{"formula": "IrCr(100) surface", "sg": "Pmma, No. 51", "case": "10.4 Å thin film", "xc": "HSE06", "remark": "doubtful: it includes the strain energy of another functional's geometry", "surface formation energy [J/m^2]": 2.72}
{"formula": "Al₆AgNiTi₄", "sg": "Imm2, No. 44", "case": "neutral V_Al (site 3 of 6), supercell size: 24 atoms", "xc": "HSE06", "N(E) within ~0.4 eV of E_F [states/eV per atom]": 0.520}
{"formula": "Al₄Fe₅Si(101) surface", "sg": "P4/mmm, No. 123", "case": "8.3 Å thin film", "xc": "PBEsol", "remark": "doubtful", "N(E) within ~0.2 eV of E_F [states/eV per atom]": 0.789, "spin polarisation near the Fermi level [%]": -2.21, "highest spin moment of any atom [μ_B]": 2.732}
{"formula": "Ag₂Pd(001) surface", "sg": "Pnma, No. 62", "case": "9.1 Å thin film", "xc": "PBEsol", "remark": "doubtful", "WF [eV]": 4.69}
{"formula": "LuSBr", "sg": "Pmmn, No. 59", "case": "Cl_S, substituted fraction x = 1/8", "xc": "rVV10", "substitution energy [eV]": 1.00}
{"formula": "ZnCd₂SSe₂(112̄0) surface", "sg": "P3m1, No. 156", "case": "10.3 Å thin film", "xc": "HSE06", "ionization energy [eV]": 6.36}
{"formula": "BiPd₁₂Y₃", "sg": "P4/mmm, No. 123", "case": "neutral Yᵢ, supercell size: 32 atoms", "xc": "HISS", "N(E) within ~0.4 eV of E_F [states/eV per atom]": 0.199}
{"formula": "Hg₂Ba", "sg": "Imma, No. 74", "case": "neutral V_Ba, in the barium-rich limit, using a cell of 24 atoms", "xc": "r2SCAN+SOC", "remark": "doubtful: it includes the strain energy of another functional's geometry", "energy of formation [eV]": 2.63}
{"formula": "AlMgAu₄Pd₆", "sg": "Amm2, No. 38", "xc": "PET-OMat-S (machine-learned potential)", "bulk modulus B [GPa]": 137}
{"formula": "RhTaZr₂(110) surface", "sg": "P4/mmm, No. 123", "case": "7.0 Å thin film", "xc": "LDA", "WF [eV]": 3.67}
{"formula": "Al₂CO", "sg": "P4̄m2, No. 115", "xc": "HSE06", "theoretical largest gap near E_F [eV]": 1.942, "theoretical HOMO-LUMO gap [eV]": 1.942}
{"formula": "Al₃Cu₂Ir₂Ru₃", "sg": "P1̄, No. 2", "case": "neutral Ru_Ir, supercell size: 30 atoms", "xc": "PBEsol", "N(E) within ~0.4 eV of E_F [states/eV per atom]": 0.912}
{"formula": "SnCr₃", "sg": "Pm3̄n, No. 223", "xc": "r2SCAN", "length of lattice vector a [Å]": 4.757, "density ρ [g/cm^3]": 8.477, "nearest-neighbor distance averaged over all atoms [Å]": 2.448, "average bond length from Sn to its 12 closest atoms [Å]": 2.659}
{"formula": "ordered Ta₁.₂₅Nb₀.₇₅C", "sg": "Cm, No. 8", "case": "neutral V_Nb (site 1 of 3), vs. pure elements, 36 atoms/cell", "xc": "PBEsol", "energy of formation [eV]": 5.10}
{"formula": "ordered In₀.₇₅Al₀.₂₅P₀.₇₅Sb₀.₂₅", "sg": "Cm, No. 8", "case": "As_Sb, substituted fraction x = 1/4", "xc": "r2SCAN", "length of lattice vector a [Å]": 15.47, "unit-cell parameter b [Å]": 4.202, "unit-cell parameter c [Å]": 7.247, "mean dopant–neighbour distance over the 4 closest atoms [Å]": 2.569, "ΔV_atom/V_atom [%]": -1.493}
{"formula": "Al4P2AsSb", "sg": "Amm2", "case": "neutral As-on-Sb antisite, 48-atom cell, from the pure elements", "xc": "optB88-vdW", "remark": "doubtful: it includes the strain energy of another functional's geometry", "energy of formation [eV]": -1.16}